PBEsol on r2SCAN geometries run on Mo_Cu substitutional defect in amorphous Cu₅₀Ta₅₀, mean over sites (remark: not checked against measurements; a learned potential made the glass; only 2 sites gave a value) finished: substitutional defect formation energy (bulk Mo and bulk Cu reservoirs) = 0.41 eV
DFT (r2SCAN) run on interstitial H at the metastable form of the coincidence interface of C54 TiSi2(001) with N-terminated TiN(111), most stable site, one solute atom per 1.38 nm², matched at 7:19 surface cells, rotated by 4.2°, TiN strained by -3.1% and -3.6%, with a the shortest axis and c the longest (remark: an idealized interface, with no sites tried inside the TiN; the clean interface may be only metastable) finished: d_min(H-Ti) at the H solute = 1.80 Å, d_min(H-Si) at the H solute = 1.94 Å, QTAIM charge of the H solute = -0.55 e, V_Voronoi of the H solute = 9.8 Å^3